r2SCAN+rVV10 predicts that an I atom (bonded to Si) of intact adsorbed SiI4 on bare, unpassivated NiSi(010) (space group No. 62, Pnma setting, b shortest) (coverage 0.89 per nm²) (remark: the thin slab distorts; the surface is metastable, as it has a lower form; partly dissociated, with a bond stretched by over 18%; at best metastable, as a reacted form is lower) has an I–Si bond length of 2.48 angstrom and a Δz above the uppermost heavy atom of the adsorbate-free surface of 4.4 angstrom.